the MnP-type nickel monosilicide (100) surface (10.4-Å-thick slab) was studied in PBE, where its surface energy σ equals 2.08 J m⁻².

Within revTPSS, an oxygen substitutional on boron (O(B)) (site 6 of 8) in ordered W₀.₇₅Mo₀.₂₅B₂ (P3m1) (doped with 12.5% oxygen) is found to have a density of states N(E) averaged over approximately EF ± 0.4 eV of 0.309 states/eV per atom.

Within WC, Zr substituting for Hf (next to 2 C and 4 N) in Hf4CN3 (Cmmm) (25% Zr) is found to have a density of states N(E) averaged over approximately EF ± 0.4 eV of 0.263 states/eV per atom.

FeRbTe₂ (C2/c) was studied in PBE, where its lattice parameter along the a axis equals 8.041 Å, its cell length b equals 13.02 Å and its lattice parameter c equals 5.981 Å.